Calculated properties

Within r2SCAN, the (010) surface of V3Ni9Cu2 (Cmmm) is found to have an E_surf of 2.19 J/m2. Within r2SCAN, a (100) slab of SrGd2HfO6 (Cmc21) is found to have an E_surf of 0.74 J/m2. A (32-1) slab of Na2Ta5N8 (P2/c) was studied in r2SCAN, where its E_surf equals 1.05 J/m2. Within r2SCAN+rVV10, a (100) slab of Ni4AgBi5 (Cmcm) (spin-unpolarized) is found to have an E_surf of 0.84 J/m2. A (100) slab of La6(NH2)2As5 (P21/c) was studied in r2SCAN+D4, where its E_surf equals 0.14 J/m2. A (311) slab of Li4WO5 (C2/c) was studied in r2SCAN, where its E_surf equals 0.74 J/m2. The (010) surface of Ta3O6N (Cc) was studied in r2SCAN+rVV10, where its E_surf equals 1.26 J/m2. Within r2SCAN, a (111) slab of FeAl3 (iron trialuminide) (P42/mnm) (spin-unpolarized) is found to have an E_surf of 1.86 J/m2. A (001) slab of Li2PtAl2 (I4/mmm) was studied in r2SCAN, where its E_surf equals 0.48 J/m2. A (100) slab of MnGeN2 (manganese germanium nitride) (Pna21) was studied in r2SCAN, where its E_surf equals 1.67 J/m2. Within r2SCAN+rVV10, a (100) slab of CuCdZnTe3 (Cm) is found to have an E_surf of 0.45 J/m2. Within r2SCAN, the (120) surface of CdZnO2 (Pmc21) is found to have an E_surf of 0.99 J/m2. A (01-11) slab of Na3Ti8N12 (P-3m1) was studied in r2SCAN, where its E_surf equals 0.91 J/m2. A (110) slab of NiSi3P4 (I-42m) (spin-unpolarized) was studied in r2SCAN (remark: may be polar), where its E_surf equals 0.96 J/m2. Within r2SCAN+U+rVV10, the (001) surface of Mo9O23F8 (P1) (remark: may be polar) is found to have an E_surf of 0.46 J/m2. Within r2SCAN, a (111) slab of half-Heusler NiZnSb (spin-unpolarized) is found to have an E_surf of 0.97 J/m2. A (210) slab of Pb7Hf3O20 (P2/c) was studied in r2SCAN, where its E_surf equals 1.21 J/m2. Within r2SCAN, a (110) slab of Mg2CoGa2 (I4/mmm) is found to have an E_surf of 0.85 J/m2. A (112) slab of LiCu3 (I4/mmm) was studied in r2SCAN, where its E_surf equals 1.22 J/m2. A (100) slab of BeZnAl2As2Te2 (P-421m) was studied in r2SCAN, where its E_surf equals 0.71 J/m2. A (0001) slab of NaLa2S3 (P-3m1) was studied in r2SCAN, where its E_surf equals 0.48 J/m2. Within r2SCAN, a (116) slab of NbS (niobium(II) sulfide) (I41md) is found to have an E_surf of 1.15 J/m2. A (110) slab of cubic antiperovskite Ba3BiN was studied in r2SCAN, where its E_surf equals 0.45 J/m2. The (101) surface of LiLa2SbO6 (P21/c) was studied in r2SCAN, where its E_surf equals 1.05 J/m2. A (10-5) slab of Zr19Te20 (Pm) was studied in r2SCAN, where its E_surf equals 1.00 J/m2. Within r2SCAN+rVV10, the (10-12) surface of Sb7Te (P3m1) is found to have an E_surf of 0.25 J/m2. Within r2SCAN, a (001) slab of RaCu2ThS4 (P21) is found to have an E_surf of 0.45 J/m2. A (023) slab of Zr2VAl3 (Cmcm) was studied in r2SCAN, where its E_surf equals 1.99 J/m2. Within r2SCAN, a (001) slab of Sr7ZnIr16O48 (Cm) is found to have an E_surf of 0.64 J/m2. Within r2SCAN, the (10-11) surface of NaGaSiO4 (R3) is found to have an E_surf of 1.18 J/m2. A (10-12) slab of Sc2Os3Al (P63/mmc) was studied in r2SCAN, where its E_surf equals 2.16 J/m2. The (21-31) surface of HfTi2 (P6/mmm) was studied in r2SCAN, where its E_surf equals 2.18 J/m2.